Computed values

[CeCl(OH)(H₂O)₆]2+ cation in aqueous media, dodecahedral, singlet by B3LYP-D4/C-PCM with no outer waters => Ce-Cl distance 2.656 Å, Ce–O(hydroxide) bond distance 2.052 Å, shortest bond distance between cerium and an aqua ligand 2.497 Å, longest Ce–O(aqua) distance 2.556 Å